Computed values

| crystal | space group | case | functional | remark | result |
|---|---|---|---|---|---|
| trigonal ordered Sn0.125Si0.875 | P3m1, No. 156 | constrained to the GeSi7 lattice | GFN1-xTB (tight binding) | - | density of states within about 0.2 eV of the Fermi level 0.080 states/eV per atom |
| hexagonal AlGaNSb | P-6m2, No. 187 | - | WC | doubtful | density of states within about 0.2 eV of the Fermi level 0.231 states/eV per atom |
| B2 W0.5Mo0.5 | - | - | PBE | - | density of states within about 0.2 eV of the Fermi level 0.520 states/eV per atom; mean Fermi velocity 6.244 10⁵ m/s |
| orthorhombic Ta3HfSi4 | Pmmm, No. 47 | at 10 gigapascals | r²SCAN | - | density of states within about 0.2 eV of the Fermi level 0.369 states/eV per atom |
| rhombohedral ordered Ti0.5Zr0.5C | R-3m, No. 166 | - | PBEsol | - | density of states within about 0.2 eV of the Fermi level 0.157 states/eV per atom; mean Fermi velocity 5.447 10⁵ m/s |
| rhombohedral CuInTe2 (copper indium ditelluride) | R3m, No. 160 | ε_biax = -0.8% in the (0001) plane | PBEsol | - | density of states within about 0.2 eV of the Fermi level 0.137 states/eV per atom; energy relative to the unstrained cell 1.379 meV/atom; mean in-plane stress, positive in tension -0.820 GPa; mean Fermi velocity 4.188 10⁵ m/s |
| WVO4 | Cmmm | +2.4% uniaxial strain along [100], other dimensions held | PBE | - | density of states within about 0.2 eV of the Fermi level 0.430 states/eV per atom; spin polarisation near the Fermi level 59.87 %; largest spin moment on one atom 1.700 μB; energy relative to the unstrained cell 10.24 meV/atom; uniaxial stress, positive in tension 12.81 GPa |
| face-centered cubic molybdenum | - | - | r²SCAN | - | density of states within about 0.2 eV of the Fermi level 1.159 states/eV per atom; mean Fermi velocity 5.609 10⁵ m/s; energy relative to the bcc structure 485.4 meV/atom |
| D022 TiAl3 | I4/mmm | at 4.5 GPa | PBEsol | - | density of states within about 0.2 eV of the Fermi level 0.418 states/eV per atom; mean Fermi velocity 4.711 10⁵ m/s; Drude plasma energy (mean over directions) 4.316 eV; Drude plasma energy (in the basal plane) 4.437 eV; Drude plasma energy (along c) 4.064 eV; resistivity times mean free path, ρλ (mean over directions) 14.11 10⁻¹⁶ Ω m² |
| monoclinic Ni3TaGeSi3 | Pm, No. 6 | (001) plane strained biaxially by +1.5%, remaining dimensions unchanged | PBEsol | - | density of states within about 0.2 eV of the Fermi level 0.437 states/eV per atom; energy relative to the unstrained cell 6.454 meV/atom; mean in-plane stress, positive in tension 5.128 GPa |
| monoclinic AlGaMn4B4 | C2/m, No. 12 | - | revPBE | - | density of states within about 0.2 eV of the Fermi level 0.525 states/eV per atom; spin polarisation near the Fermi level 37.94 %; largest spin moment on one atom 0.461 μB |
| trigonal TiZrHfN3 | P3m1, No. 156 | - | WC | - | density of states within about 0.2 eV of the Fermi level 0.338 states/eV per atom |
| orthorhombic SnAlZn3Pt3 | Amm2, No. 38 | at 12 gigapascals | r2SCAN+rVV10 | - | density of states within about 0.2 eV of the Fermi level 0.263 states/eV per atom |
| rhombohedral TiHf4CN4 | R3m, No. 160 | - | LDA | - | density of states within about 0.2 eV of the Fermi level 0.308 states/eV per atom |
| tetragonal HfSiTe (hafnium silicon telluride) | P4/nmm, No. 129 | - | r²SCAN | doubtful | density of states within about 0.2 eV of the Fermi level 0.119 states/eV per atom |
| rhombohedral ReSeTe | R3m, No. 160 | - | PBEsol | - | density of states within about 0.2 eV of the Fermi level 0.758 states/eV per atom; mean Fermi velocity 3.298 10⁵ m/s |
| tetragonal V2Nb2GeSi | P4mm, No. 99 | - | PW91 | - | density of states within about 0.2 eV of the Fermi level 0.518 states/eV per atom |
| LuFeCrO4 | R3m | +2.4% uniaxial strain along [0001] | PBE | - | density of states within about 0.2 eV of the Fermi level 0.645 states/eV per atom; spin polarisation near the Fermi level -58.67 %; largest spin moment on one atom 3.692 μB; energy relative to the unstrained cell 3.659 meV/atom; uniaxial stress, positive in tension 3.825 GPa |
| alpha-MoB2 | P6/mmm | - | r²SCAN | - | density of states within about 0.2 eV of the Fermi level 0.465 states/eV per atom; mean Fermi velocity 6.851 10⁵ m/s |
| tetragonal HfCeN2 | P4/mmm, No. 123 | - | LDA (VWN) | - | density of states within about 0.2 eV of the Fermi level 0.692 states/eV per atom; mean Fermi velocity 4.100 10⁵ m/s |
| trigonal Cu3MoTi2 | P3m1, No. 156 | at 15 gigapascals | AM05 | - | density of states within about 0.2 eV of the Fermi level 0.883 states/eV per atom |
| ScZn2 | P6/mmm | at 3 GPa | WC | - | density of states within about 0.2 eV of the Fermi level 0.708 states/eV per atom; mean Fermi velocity 4.647 10⁵ m/s |
| Mo4Re | C2/m | -1% biaxial strain in the (001) plane | PBEsol | - | density of states within about 0.2 eV of the Fermi level 0.810 states/eV per atom; mean in-plane stress, positive in tension -4.849 GPa |
| trigonal InNiCo | P3m1, No. 156 | ε_biax = +3% in the (0001) plane | PBE | - | density of states within about 0.2 eV of the Fermi level 1.042 states/eV per atom; spin polarisation near the Fermi level -50.12 %; largest spin moment on one atom 1.110 μB |
| monoclinic ordered Hf0.5Ti0.5Si | P21/m, No. 11 | - | WC | - | density of states within about 0.2 eV of the Fermi level 0.280 states/eV per atom |
| PbSnNF | - | sheet, +1.2% biaxial strain in its plane | WC | doubtful: it relaxed to a cell whose proportions differ from the given one's by over 8% | density of states within about 0.2 eV of the Fermi level 0.495 states/eV per atom; energy relative to the unstrained cell 1.591 meV/atom; mean in-plane stress, positive in tension 0.529 N/m |
| LaRhAs | I41md | -1.5% uniaxial strain along [110] | r²SCAN | - | density of states within about 0.2 eV of the Fermi level 0.495 states/eV per atom; energy relative to the unstrained cell 1.443 meV/atom; uniaxial stress, positive in tension -1.373 GPa |
| tetragonal NbTiSr2O6 | P4/mmm, No. 123 | - | r2SCAN+rVV10 | - | density of states within about 0.2 eV of the Fermi level 0.197 states/eV per atom |
| hexagonal Au2Ge | P63/mmc, No. 194 | - | optB88-vdW | - | density of states within about 0.2 eV of the Fermi level 0.281 states/eV per atom |
| β-lithium aluminide | - | - | PBEsol | - | density of states within about 0.2 eV of the Fermi level 0.183 states/eV per atom; mean Fermi velocity 5.383 10⁵ m/s |
| trigonal Cu2Pt3Co | P3m1, No. 156 | (11-20) plane strained biaxially by -4.5%, remaining dimensions unchanged | PBEsol | - | density of states within about 0.2 eV of the Fermi level 0.703 states/eV per atom; spin polarisation near the Fermi level -35.27 %; largest spin moment on one atom 1.714 μB; mean in-plane stress, positive in tension -31.53 GPa |
| cubic CoCuCs2F6 | Fm-3m, No. 225 | - | PBE | - | density of states within about 0.2 eV of the Fermi level 1.109 states/eV per atom; spin polarisation near the Fermi level -51.00 %; largest spin moment on one atom 2.616 μB |